Q: What does HSE06 on r2SCAN+rVV10 geometries give for aluminum-doped Hf₀.₅Zr₀.₅O₂, monoclinic P21/c polymorph, 6.25% cation-site substitution, 1.56% of O sites vacant as compensation (lattice-matched to the polar phase's (111) plane under -2% biaxial strain, own minimum-energy orientation, cation disorder from a single Hf₁₅Zr₁₅Al₂O₆₃ SQS) (remark: not checked against measurements; the polar phase is strongly distorted; the monoclinic phase is strongly distorted)?
A: The highest occupied level relative to that of the polar Pca2_1 film, aligned at the anions is -0.10 eV and the E_CBM − E_CBM(polar Pca21 film), aligned at the anions is 0.21 eV.

Q: What does scalar-relativistic r2SCAN give for an isolated pair of neutral Rb and Cs atoms (lowest electronic state found, classical scattering by the repulsive part of the potential, Cs striking Rb at rest, by laboratory energy) (remark: not checked against measurements)?
A: The nuclear stopping cross section per target atom at a projectile energy of 256 eV is 757 eV Å², the nuclear stopping cross section per target atom at a projectile energy of 767 eV is 1330 eV Å², the nuclear stopping cross section per target atom at a projectile energy of 2555 eV is 2310 eV Å² and the nuclear stopping cross section per target atom at a projectile energy of 7665 eV is 3640 eV Å².

Task: estimate the rev-vdW-DF2 result for SiH₃Cl/CoSi₂(111) (Si termination, SiCl precoverage 5.4 nm⁻²) (surface cell area 1.12 nm²).
Answer: length of the Si–H bond in the adsorbed state 1.49 Å and length of the Si–Cl bond in the adsorbed state 2.08 Å

Task: estimate the RPBE//r2SCAN+rVV10 result for the ligand transfer F* + SiCl4 → Cl* + SiFCl3, which hands Cl to a top Ga atom (originally bonded to 3 F and 2 O; already with 2 Cl in place of as many F) on fluorinated β-Ga₂O₃ (010) surface with an F coverage of 11.6 nm⁻² (1.37 nm² surface cell) (remark: r2SCAN+rVV10 missed its lab check on barriers; the surface is metastable, as it has a lower form).
Answer: reaction barrier with respect to the adsorbed reactant 2.20 eV, ETS relative to the separated reactants 2.86 eV and effective barrier including desorption, defined as the largest rise from any state to a later state 2.86 eV

Q: What does LC-ωPBE-D3(BJ)/SMD//B3LYP-D4 give for aqueous Si–N hydrolysis (cluster: Si(CH₃)(NH₂)₂-NHSiH₃, model for: SiCN, reagent: H2O, assisting species: H₃PO₄) (3 added explicit waters, c(etchant) = 1 mol/L, along the associative path) (remark: this method missed its lab check; the change with temperature is unreliable; probably overstates the barrier, as another protonated group would leave first; ωB97M-V's Si-N barriers are far below those from measured etch rates)?
A: The base-10 logarithm of the per-bond Eyring rate in s⁻¹ at 80 °C and an etchant concentration of 1 mol L⁻¹ is 6.0 and the base-10 logarithm of the per-bond Eyring rate in s⁻¹ at 160 °C and an etchant concentration of 1 mol L⁻¹ is 7.1.

Task: estimate the HSE06 on r2SCAN geometries result for an In atom (neighbours O at 2.04, 2.09, 2.20, 2.21 and 2.27 Å; nearest metal Ga at 3.01 Å; 4.7 Å from the defect) at interstitial H (charge 0; as H on metal; nearest metals Zn at 1.7 Å, Ga at 2.5 Å, In at 2.8 Å, Ga at 2.9 Å and In at 2.9 Å) in amorphous In-Ga-Zn oxide (In:Ga:Zn = 3:2:1) (remark: a learned potential made the glass; this form is never the stable one in HSE06).
Answer: s-channel spin population in the atom's projector augmented-wave sphere 0.001 electrons, p component of the local spin magnetization in the PAW sphere 0.001 electrons and local d spin magnetization in the PAW sphere 0.001 electrons

Task: estimate the RPBE result for Al₃Sc (L12, Cu3Au structure type), Σ5 (210)[001] symmetric tilt GB, Cl on Sc site (Γ = 1/1.12 atoms/nm²) (remark: not checked against measurements).
Answer: Rice-Wang change in work of separation per solute atom, solute left in its as-cleaved position (negative if embrittling) -2.44 eV

Task: estimate the rev-vdW-DF2 result for C in place of one Ni atom 3.3 Å below the Ni/Si-terminated NiSi(010) surface (axes b < a < c, C relaxes off the site).
Answer: height of C relative to the top atomic plane of the clean surface -3.29 Å, off-center displacement of C 0.95 Å, shortest d(C–Si) 1.90 Å, shortest d(C–Ni) 2.00 Å, net charge on carbon (Bader partitioning) -2.32 e and maximum relaxation distance of any host atom 0.58 Å